Relaxed structures from a DFT study of Si2Cl6 adsorbed on Si0.5Ge0.5(100), with OH on each dimer's Si and H on its Ge, on alternate sides of the row

They can include metastable forms and reference structures, such as a clean host or a free molecule. Learned potentials proposed many of the starting structures, and made any amorphous part.

A slab (Cl6Ge28H24O4Si30), relaxed in r2SCAN+rVV10 with the first 32 atoms held:
92
Lattice="11.0667 0 0 0 11.0667 0 0 0 32" pbc="T T F"
H 3.598 0.842 5.015
H 9.121 0.841 5.006
H 4.704 1.916 5.021
H 10.257 1.954 5.036
H 0.807 3.582 5.037
H 6.372 3.599 5.017
H 1.93 4.685 5.029
H 7.483 4.721 5.046
H 9.133 6.326 5.044
H 3.584 6.371 5
H 4.724 7.489 5.036
H 10.237 7.505 5.044
H 0.831 9.102 5.049
H 6.342 9.119 5.042
H 1.928 10.234 5.017
H 7.467 10.225 5.018
Ge 2.767 0 5.959
Ge 8.3 0 5.959
Si 0 2.767 5.959
Ge 5.533 2.767 5.959
Ge 2.767 5.533 5.959
Si 8.3 5.533 5.959
Si 0 8.3 5.959
Si 5.533 8.3 5.959
Si 1.383 1.383 7.343
Ge 6.917 1.383 7.343
Si 4.15 4.15 7.343
Ge 9.683 4.15 7.343
Si 1.383 6.917 7.343
Si 6.917 6.917 7.343
Ge 4.15 9.683 7.343
Ge 9.683 9.683 7.343
Si 2.724 2.81 8.676
Si 0.054 5.516 8.7
Ge 5.535 5.529 8.722
Ge 2.752 8.274 8.742
Si 8.257 8.307 8.687
Si 5.544 11.056 8.715
Ge 0.002 0.039 8.763
Ge 8.331 2.736 8.786
Ge 4.117 1.394 9.996
Ge 9.673 6.909 9.979
Si 1.372 4.135 10.134
Si 6.93 4.153 10.062
Si 1.397 9.692 10.065
Si 9.717 1.395 10.224
Ge 4.158 6.911 10.219
Ge 6.902 9.675 10.161
Si 8.297 5.535 11.332
Ge 5.526 2.787 11.397
Ge 11.051 8.32 11.385
Si 2.772 11.051 11.359
Si 0.041 2.766 11.562
Ge 2.726 5.495 11.632
Si 5.531 8.308 11.619
Ge 8.333 11.066 11.63
Si 1.45 1.289 12.804
Ge 9.639 4.229 12.833
Si 6.995 6.84 12.784
Si 4.08 9.759 12.839
Ge 6.83 1.431 12.946
Si 9.757 9.616 12.917
Ge 4.207 4.087 12.998
Ge 1.285 6.98 12.96
Si 5.006 0.42 14.126
Ge 3.251 2.149 14.148
Si 6.09 5.098 14.092
Si 10.506 6.025 14.145
Ge 8.782 7.774 14.101
Ge 2.247 8.899 14.126
Si 0.476 10.615 14.074
Ge 7.792 3.323 14.151
H 8.316 8.117 15.532
H 2.779 2.46 15.581
H 8.231 2.993 15.584
O 5.775 5.71 15.621
H 2.636 8.583 15.578
O 5.377 10.9 15.634
O 11.059 11.061 15.597
O 10.78 5.461 15.677
H 6.241 6.538 15.795
H 0.577 0.583 16.082
H 5.905 0.399 16.205
H 0.208 6.023 16.28
Cl 2.798 5.565 16.638
Cl 5.438 2.913 17.172
Cl 4.951 8.006 17.528
Cl 7.734 5.236 18.008
Si 4.172 6.183 18.017
Si 5.843 4.553 18.331
Cl 3.169 6.419 19.779
Cl 5.758 3.926 20.271

A slab (Cl6Ge28H24O4Si30), relaxed in r2SCAN+rVV10 with the first 32 atoms held:
92
Lattice="11.0667 0 0 0 11.0667 0 0 0 32" pbc="T T F"
H 3.598 0.842 5.015
H 9.121 0.841 5.006
H 4.704 1.916 5.021
H 10.257 1.954 5.036
H 0.807 3.582 5.037
H 6.372 3.599 5.017
H 1.93 4.685 5.029
H 7.483 4.721 5.046
H 9.133 6.326 5.044
H 3.584 6.371 5
H 4.724 7.489 5.036
H 10.237 7.505 5.044
H 0.831 9.102 5.049
H 6.342 9.119 5.042
H 1.928 10.234 5.017
H 7.467 10.225 5.018
Ge 2.767 0 5.959
Ge 8.3 0 5.959
Si 0 2.767 5.959
Ge 5.533 2.767 5.959
Ge 2.767 5.533 5.959
Si 8.3 5.533 5.959
Si 0 8.3 5.959
Si 5.533 8.3 5.959
Si 1.383 1.383 7.343
Ge 6.917 1.383 7.343
Si 4.15 4.15 7.343
Ge 9.683 4.15 7.343
Si 1.383 6.917 7.343
Si 6.917 6.917 7.343
Ge 4.15 9.683 7.343
Ge 9.683 9.683 7.343
Si 2.723 2.809 8.677
Si 0.05 5.516 8.7
Ge 5.537 5.527 8.723
Ge 2.754 8.274 8.74
Si 8.257 8.307 8.689
Si 5.547 11.053 8.714
Ge 11.066 0.043 8.762
Ge 8.332 2.738 8.786
Ge 4.118 1.389 9.991
Ge 9.67 6.907 9.984
Si 1.364 4.133 10.132
Si 6.934 4.154 10.067
Si 1.397 9.694 10.057
Si 9.713 1.398 10.227
Ge 4.161 6.912 10.216
Ge 6.907 9.68 10.166
Si 8.295 5.537 11.347
Ge 5.532 2.774 11.39
Ge 11.054 8.325 11.377
Si 2.769 11.052 11.353
Ge 8.335 0.005 11.644
Si 0.032 2.768 11.571
Ge 2.724 5.493 11.616
Si 5.537 8.309 11.618
Si 1.449 1.287 12.803
Si 6.997 6.849 12.803
Si 4.083 9.762 12.829
Ge 9.637 4.236 12.858
Ge 1.288 6.98 12.942
Si 9.766 9.613 12.916
Ge 6.827 1.437 12.968
Ge 4.208 4.084 12.966
Si 4.986 0.425 14.13
Ge 3.245 2.163 14.137
Si 6.067 5.104 14.093
Ge 8.786 7.785 14.115
Ge 2.26 8.887 14.12
Si 0.487 10.609 14.077
Ge 7.779 3.34 14.18
Si 10.519 6.042 14.151
H 8.339 8.159 15.536
H 2.774 2.476 15.569
H 8.207 3.012 15.617
O 5.694 5.688 15.618
H 5.376 6.6 15.616
H 2.671 8.545 15.566
O 5.311 10.882 15.639
O 0.007 11.057 15.601
O 10.854 5.498 15.682
H 0.582 0.598 16.075
H 5.656 0.424 16.298
H 0.03 6.156 16.339
Cl 2.99 5.258 17.133
Cl 5.476 2.986 17.206
Cl 5.687 8.074 17.591
Cl 8.095 5.73 17.763
Si 4.653 4.621 18.127
Si 6.27 6.307 18.449
Cl 4.033 3.987 19.966
Cl 6.439 6.653 20.451

A slab (Cl6Ge28H24O4Si30), relaxed in r2SCAN+rVV10 with the first 32 atoms held:
92
Lattice="11.0667 0 0 0 11.0667 0 0 0 32" pbc="T T F"
H 3.598 0.842 5.015
H 9.121 0.841 5.006
H 4.704 1.916 5.021
H 10.257 1.954 5.036
H 0.807 3.582 5.037
H 6.372 3.599 5.017
H 1.93 4.685 5.029
H 7.483 4.721 5.046
H 9.133 6.326 5.044
H 3.584 6.371 5
H 4.724 7.489 5.036
H 10.237 7.505 5.044
H 0.831 9.102 5.049
H 6.342 9.119 5.042
H 1.928 10.234 5.017
H 7.467 10.225 5.018
Ge 2.767 0 5.959
Ge 8.3 0 5.959
Si 0 2.767 5.959
Ge 5.533 2.767 5.959
Ge 2.767 5.533 5.959
Si 8.3 5.533 5.959
Si 0 8.3 5.959
Si 5.533 8.3 5.959
Si 1.383 1.383 7.343
Ge 6.917 1.383 7.343
Si 4.15 4.15 7.343
Ge 9.683 4.15 7.343
Si 1.383 6.917 7.343
Si 6.917 6.917 7.343
Ge 4.15 9.683 7.343
Ge 9.683 9.683 7.343
Si 2.723 2.81 8.673
Si 0.045 5.522 8.703
Ge 5.538 5.527 8.723
Ge 2.753 8.274 8.741
Si 8.258 8.306 8.69
Si 5.553 11.05 8.712
Ge 11.065 0.041 8.762
Ge 8.331 2.736 8.787
Ge 4.127 1.393 9.978
Ge 9.664 6.91 9.998
Si 1.363 4.135 10.126
Si 6.935 4.153 10.068
Si 1.392 9.692 10.059
Si 9.71 1.39 10.228
Ge 4.166 6.916 10.216
Ge 6.911 9.675 10.169
Si 2.786 11.049 11.331
Ge 5.533 2.772 11.388
Si 8.284 5.536 11.359
Ge 11.044 8.336 11.396
Si 0.029 2.768 11.558
Ge 2.723 5.496 11.607
Si 5.544 8.307 11.624
Ge 8.337 11.063 11.655
Si 1.462 1.289 12.762
Si 6.985 6.84 12.826
Si 4.086 9.762 12.819
Ge 9.632 4.222 12.855
Ge 1.291 6.98 12.938
Ge 6.824 1.43 12.967
Ge 4.204 4.087 12.954
Si 9.761 9.616 12.962
Si 4.975 0.429 14.125
Ge 3.241 2.169 14.123
Si 6.034 5.101 14.116
Si 10.54 6.011 14.147
Ge 8.794 7.752 14.129
Ge 2.277 8.877 14.116
Si 0.531 10.615 14.052
Ge 7.756 3.346 14.162
O 0.209 0.164 15.58
H 2.771 2.486 15.559
H 8.155 3.033 15.612
O 5.554 5.552 15.637
H 8.325 8.089 15.555
H 2.703 8.541 15.552
O 5.274 10.917 15.648
O 10.897 5.434 15.66
H 0.701 0.975 15.76
H 6.12 6.17 16.108
H 0.372 5.99 16.227
H 5.744 0.425 16.259
Cl 8.335 0.041 16.696
Cl 10.986 8.459 17.193
Cl 10.521 2.488 17.485
Cl 2.237 10.793 17.93
Si 9.748 0.678 18.026
Si 0.358 10.115 18.317
Cl 8.799 0.946 19.812
Cl 0.327 9.517 20.268

A slab (Cl6Ge28H24O4Si30), relaxed in r2SCAN+rVV10 with the first 32 atoms held:
92
Lattice="11.0667 0 0 0 11.0667 0 0 0 32" pbc="T T F"
H 3.598 0.842 5.015
H 9.121 0.841 5.006
H 4.704 1.916 5.021
H 10.257 1.954 5.036
H 0.807 3.582 5.037
H 6.372 3.599 5.017
H 1.93 4.685 5.029
H 7.483 4.721 5.046
H 9.133 6.326 5.044
H 3.584 6.371 5
H 4.724 7.489 5.036
H 10.237 7.505 5.044
H 0.831 9.102 5.049
H 6.342 9.119 5.042
H 1.928 10.234 5.017
H 7.467 10.225 5.018
Ge 2.767 0 5.959
Ge 8.3 0 5.959
Si 0 2.767 5.959
Ge 5.533 2.767 5.959
Ge 2.767 5.533 5.959
Si 8.3 5.533 5.959
Si 0 8.3 5.959
Si 5.533 8.3 5.959
Si 1.383 1.383 7.343
Ge 6.917 1.383 7.343
Si 4.15 4.15 7.343
Ge 9.683 4.15 7.343
Si 1.383 6.917 7.343
Si 6.917 6.917 7.343
Ge 4.15 9.683 7.343
Ge 9.683 9.683 7.343
Si 2.723 2.809 8.676
Si 0.05 5.515 8.704
Ge 5.538 5.528 8.721
Ge 2.753 8.274 8.74
Si 8.258 8.304 8.688
Si 5.545 11.053 8.716
Ge 0 0.044 8.759
Ge 8.334 2.738 8.786
Ge 4.116 1.393 9.994
Ge 9.665 6.903 9.99
Si 1.365 4.129 10.136
Si 6.938 4.159 10.065
Si 1.397 9.697 10.055
Si 9.723 1.402 10.225
Ge 4.158 6.907 10.213
Ge 6.906 9.673 10.162
Ge 5.533 2.784 11.383
Si 8.293 5.533 11.362
Ge 11.053 8.328 11.372
Si 2.766 11.053 11.357
Ge 8.343 0.002 11.623
Si 0.037 2.768 11.582
Ge 2.724 5.488 11.621
Si 5.534 8.3 11.613
Si 1.448 1.282 12.822
Si 6.977 6.84 12.813
Si 4.081 9.749 12.818
Ge 6.842 1.437 12.932
Ge 9.651 4.241 12.877
Ge 1.288 6.984 12.938
Si 9.766 9.621 12.909
Ge 4.215 4.084 12.979
Si 5.034 0.393 14.097
Ge 3.284 2.133 14.127
Si 6.059 5.1 14.124
Ge 8.763 7.801 14.096
Ge 2.265 8.882 14.123
Si 0.488 10.594 14.09
Ge 7.774 3.332 14.161
Si 10.501 6.093 14.154
H 8.333 8.155 15.531
H 2.834 2.458 15.57
H 8.168 2.986 15.611
H 2.673 8.538 15.567
O 5.438 10.833 15.575
O 11.061 11.014 15.614
O 5.632 5.589 15.654
O 10.766 5.797 15.758
H 0.59 5.534 16.012
H 6.18 6.275 16.046
H 0.629 0.419 16.164
H 5.819 0.378 16.214
Cl 2.705 5.146 17.005
Cl 0.291 2.848 17.275
Cl 5.332 2.514 17.505
Cl 2.928 0.174 17.717
Si 1.957 3.626 18.148
Si 3.596 1.96 18.434
Cl 1.447 4.38 19.965
Cl 3.991 1.744 20.418
